First-principles data

Calculations on Al₂₃V₄ (P6₃/mmc, #194) with rev-vdW-DF2 yield a maximum phonon frequency without LO-TO splitting of 411 cm⁻¹, a phonon zero-point energy of 0.044 eV atom⁻¹ and a S_vib at 298 K per mole of formula units of 671.1 J/(mol K).

With B3LYP-D4/C-PCM, we obtain for TS3 (Si–N hydrolysis assisted by H₂SO₄, Si nitride model cluster Si(NHSiH₃)₂(OH)-NHSiH₃, aqueous phase) (3 further explicit waters, etchant at 1 mol/L, its parts already together, associative path; at this point: 2 H transfers) a distance between the central Si and the leaving N of 1.872 Å and an abs(ν_imag) of 438 cm⁻¹.

With PBEsol on r2SCAN geometries, we obtain for an extra Na atom in methyl-doped organosilicate glass (SiCOH) at one CH3 to three Si (mean over cells' lowest sites) (remark: not checked against measurements; the glass is a bond-switching model) a donor level (1+/0) above E_v of 4.99 eV.

Calculations on an In atom (bonded to 6 O; 2.78 Å from the defect) at an O vacancy holding one H (charge +1; as H on metal; the missing O was bonded to 3 In and 1 Ga; nearest metals Ga at 1.8 Å, In at 2.3 Å, In at 2.4 Å, In at 2.8 Å and In at 3.7 Å) in In-Ga-O in the amorphous phase (In:Ga at. ratio 3:1) with DFT-r2SCAN (remark: not checked against measurements; a learned potential made the glass; without the cell's charged background, about 0.2 eV higher per unit of positive charge; with the core hole its sign may differ) yield an initial-state In 1s core-level binding energy shift relative to the In average in the defect-free film of 0.47 eV and a defect-induced initial-state shift in the In 1s binding energy of the same atom of 0.13 eV.

Calculations on InP (F-43m) with 6.25% of the P atoms replaced by C (1.2×10²¹ cm⁻³) (periodic array of neutral dopants, at the undoped r2SCAN+rVV10 lattice, no spin-orbit coupling) with DFT-r2SCAN (remark: the same calculation in HSE06 missed its lab check) yield a blue shift of the absorption edge of 0.310 eV, a m*_h,opt of 0.559 m_e and a bare plasma energy of 1.74 eV.

With ωB97M-V//ωB97X-D3(BJ), we obtain for the gas-phase oxidative addition RhCl(PF3)2 + H2 → RhH2Cl(PF3)2 an Eckart tunneling correction factor for the highest transition state at 100 °C of 1, an Eckart tunneling correction factor for the highest transition state at 200 °C of 1, an Eckart tunneling correction factor for the highest transition state at 300 °C of 1 and an Eckart tunneling correction factor for the highest transition state at 400 °C of 1.

Calculations on the gas-phase dissociative ionization e⁻ + InBr3(SMe2) → InBr2(SMe2)⁺ + Br + 2 e⁻ with r2SCAN-D4//ωB97X-D3(BJ) (remark: not checked against measurements) yield a thermodynamic energy threshold E_thr at 0 K of 10.10 eV.

With PBEsol on r2SCAN+rVV10 geometries, we obtain for a coherent rutile TiO₂/ZrO₂ multilayer with periodic (001) stacking (2 and 1 cation planes in turn, stress-free, space group C2/c, the ideal rutile cell's axes a ≤ b) (remark: this method missed its lab check; the rutile cell can't hold a distortion that may lower it; its symmetry isn't settled) an a-axis high-frequency permittivity ε_∞ of 6.47, an optical dielectric constant along the b axis of 6.47 and a high-frequency dielectric constant along c of 7.41.

With harmonic transition-state theory on optB88-vdW//rev-vdW-DF2, we obtain for the elementary step Si₃H₈* + Cl* → SiH₃SiH₂SiH₂* + HCl* on Ni/Si-terminated NiSi(111) (remark: the same calculation in rev-vdW-DF2 missed its lab check on barriers) a log₁₀(k_1/s⁻¹), forward step, per site with θ = 1 for each adsorbed reactant, T = 200 °C of -2.1, a log₁₀(k_1/s⁻¹), forward step, per site with θ = 1 for each adsorbed reactant, T = 300 °C of 0.3, a log₁₀(k_1/s⁻¹), forward step, per site with θ = 1 for each adsorbed reactant, T = 400 °C of 2.0 and a common logarithm of the rate constant of the back reaction in s⁻¹ per site, at 300 °C and unit coverages of 7.2.

With optB88-vdW//r2SCAN+rVV10, we obtain for the reaction Mo(NMe2)4 → Mo(NMe2)3* + NMe2* (Mo(NMe2)4 = tetrakis(dimethylamido)molybdenum) at a full inhibitor layer of butanethiol (bound by BuSH → C4H9* + S* + ½ H2; 2.7 per nm²) on bare W(110) (1.48 nm² cell) (remark: not checked against measurements; the inhibitors move aside, over an unknown barrier) a reaction energy from the separated reactants to the adsorbed products of -0.91 eV.

Calculations on B2 PdBe (Pm-3m) (r2SCAN structure) with DFT-PBEsol (remark: the lattice has imaginary phonons at 295 K in one or more functionals) yield a ρ₀λ figure of merit in the constant-mean-free-path approximation of 8.06 ×10⁻¹⁶ Ω m².

Calculations on gaseous BiF2 (name: bismuth difluoride) with ωB97M-V//ωB97X-D3(BJ) (remark: a ground state's spin is unsure) yield a Bi 6p component of the MO hosting the attached electron after geometry relaxation of the anion of 89 %, a F 2p component of the MO hosting the attached electron after geometry relaxation of the anion of 10 % and a root-mean-square radius of the excess electron's orbital at the optimized anion geometry of 1.8 Å.